Task: estimate the HSE06 result for O vacancy with added S near the amorphous HfO2/amorphous In3GaZn2O8 interface (0.5 Å from interface 1 on the amorphous In3GaZn2O8 side) (remark: one site in one model; the glass itself may hold the carrier; includes a wider rearrangement of the stack; this method missed its lab check).
Answer: (+4/0) charge transition level above the a-In3GaZn2O8 VBM 1.39 eV

Task: estimate the TASK result for an O vacancy near the interface of amorphous Al2O3 on amorphous In3GaZn2O8 (5.2 Å into the amorphous Al2O3 from interface 2, at a site bonded to 3 Al) (remark: one site in one model; one charge is only metastable; the glass itself may hold the carrier; the same calculation in HSE06 missed its lab check).
Answer: (+1/0) charge transition level above the a-In3GaZn2O8 VBM 2.54 eV